Calculations on Co5PtPdNi3 (Amm2) with PET-OMat-S (machine-learned potential) (remark: without LO-TO splitting) yield a highest phonon wavenumber at q = 0 (without LO–TO splitting) of 258 cm⁻¹.
Calculations on Ta2MoO6 (P-31m) with MACE-MPA-0 (machine-learned potential) yield a lowest q = 0 optical phonon frequency ν_opt (minus sign if imaginary) of 55.59 cm⁻¹.
Calculations on SrMoPO2 (P4/mmm) (at 16 GPa) with r2SCAN meta-GGA yield a volumetric change of -8.619 %.
With r2SCAN meta-GGA, we obtain for Ni3Pt4Ir (I4/mmm) a calculated bandgap energy of 0.00 eV.
With DFT (PBEsol), we obtain for CdMgGe2As4 (P1) (remark: doubtful: the gap is so narrow that the bands may be inverted) an electron band mass of 0.03 m₀.
With r2SCAN+D3(BJ), we obtain for WNbS4 (P2/m) an a-axis length of 5.677 Å, a b lattice parameter of 3.276 Å, a lattice constant c of 6.364 Å, a mass density of 5.970 g/cm³, a mean distance to the closest neighbouring atom of 2.430 Å and a ∠(a, c) of the conventional cell of 107.8 °.
With PET-MAD-S 1.6 (machine-learned potential), we obtain for HgCu2GeSe2Te2 (Fmm2) a V/N of 26.0 A^3/atom.
With r2SCAN meta-GGA, we obtain for MoV2O8 (Cmm2) (uniaxial [100] strain of +1.5%) an elastic strain energy of 2.185 meV/atom and a σ_uniaxial (tensile > 0) of 3.609 GPa.
With DFT (PBEsol), we obtain for YLa7O12 (Pm) (at p = 3 GPa) a median photon energy of the optical transitions of 8.101 eV.
With AM05, we obtain for SnAuPd (F-43m) a formation energy per atom of -0.11 eV atom⁻¹.
Calculations on VBaSbO6 (P312) with DD-RSH-CAM yield a calculated bandgap energy of 4.43 eV.
With TM, we obtain for Ti3SSe3Te2 (P3m1) (remark: doubtful: it includes the strain energy of another functional's geometry) a formation energy per atom of -1.08 eV atom⁻¹.
With r2SCAN meta-GGA, we obtain for Sc4Sb2PS (P4/mmm) a mean density of states in a window of roughly ±0.2 eV centred on EF of 0.269 states/eV per atom.
With rev-vdW-DF2, we obtain for Nb4Ag (I4/m) (on the lattice of Mo4Ag) a mean density of states in a window of roughly ±0.2 eV centred on EF of 0.911 states/eV per atom.
Calculations on NiNbSi (Imma) with r2SCAN meta-GGA yield a V/N of 13.0 A^3/atom.
Calculations on SnSi7C3Ge5 (R3m) with PET-OMat-S (machine-learned potential) yield a modulus of rigidity (Hill average) of 53.20 GPa, a Young's modulus (Voigt–Reuss–Hill average) of 132.9 GPa, a second-order elastic constant C11 of 151.2 GPa, a second-order elastic constant C12 of 53.91 GPa, a second-order elastic constant C13 of 44.11 GPa and a second-order elastic constant C33 of 212.1 GPa.
Calculations on Ga3InAs3Sb (P3m1) with PET-MAD-S 1.6 (machine-learned potential) yield a lowest q = 0 optical phonon frequency ν_opt (minus sign if imaginary) of 41.88 cm⁻¹.
Calculations on Ba4Sr3MgGe4 (Pm) (+1.5% biaxial strain in the (001) plane) with DFT (PBEsol) (remark: doubtful: the gap is so narrow that the bands may be crossed or inverted) yield a calculated min. direct gap of 0.098 eV.
Calculations on CuSc3O (Cmcm) (uniaxial [100] strain of +1%) with r2SCAN meta-GGA yield a V/N of 16.2 A^3/atom.
With HSE06 hybrid DFT, we obtain for MnAgI4 (C2) (remark: not the ground state) a calculated bandgap energy of 0.00 eV.
Calculations on 3R-Ta2CS2 (R-3m) (+1% biaxial strain parallel to (0001)) with DFT-LDA yield a mean density of states in a window of roughly ±0.2 eV centred on EF of 0.290 states/eV per atom.
Calculations on Pt2CoTi3Si3 (P3m1) (+2% biaxial strain parallel to (0001)) with PET-OMAD-S (machine-learned potential) yield a V/N of 16.3 A^3/atom.
Calculations on AlMn3Nb2 (P4/mmm) with PET-OMat-S (machine-learned potential) yield a modulus of rigidity (Hill average) of 75.61 GPa, a Young's modulus (Voigt–Reuss–Hill average) of 196.5 GPa, a second-order elastic constant C11 of 271.1 GPa, a second-order elastic constant C12 of 104.3 GPa, a second-order elastic constant C13 of 103.0 GPa and a second-order elastic constant C33 of 308.0 GPa.
Calculations on Zr3Pt2Se10 (C2/m) with rev-vdW-DF2 yield a formation energy per atom of -0.94 eV atom⁻¹.
With SCAN, we obtain for Zn5MgSe2Te4 (P3m1) an electron band mass of 0.13 m₀.
Calculations on CuRu4 (I4/m) with LDA (VWN) yield a mean density of states in a window of roughly ±0.2 eV centred on EF of 1.274 states/eV per atom.
Calculations on SrSbO3 (C2/m) with DFT-LDA (remark: doubtful: it includes the strain energy of another functional's geometry) yield a formation energy per atom of -2.36 eV atom⁻¹.
Calculations on S (C2/c) (+3% shear strain between [010] and [001]) with r2SCAN meta-GGA yield a hole effective mass (harmonic mean over directions) of 0.595 m₀.
In the lab, AlCuS2 (chalcopyrite, I-42d) shows a band gap of 3.5 eV (direct). With r2SCAN50, we obtain for AlCuS2 (R3m) a calculated min. direct gap of 5.722 eV and a median photon energy of the optical transitions of 10.56 eV.
Calculations on FeCo3Ni3 (P63/m) with rVV10 yield a net spin moment of 1.31 μ_B/atom.
With HSE06 hybrid DFT, we obtain for HgLi2Br4 (Ama2) a calculated bandgap energy of 3.02 eV.
With MACE-MPA-0 (machine-learned potential), we obtain for MgHg4Se2Te3 (R3m) a V/N of 33.9 A^3/atom.